appearance of Cl⁺ from gaseous AsOCl₂ under electron impact (co-products: AsOCl + 2 e⁻) by PBE0-D3(BJ)//ωB97X-D3(BJ) (remark: not checked against measurements) → thermodynamic energy threshold E_thr at 0 K 14.44 eV
the gas-phase dissociative ionization e⁻ + HSCH2CH2SH → CH2CH2SH + SH⁺ + 2 e⁻, parent molecule: 1,2-ethanedithiol by B2GP-PLYP-D3(BJ)//ωB97X-D3(BJ) (remark: not checked against measurements) → thermodynamic energy threshold E_thr at 0 K 13.32 eV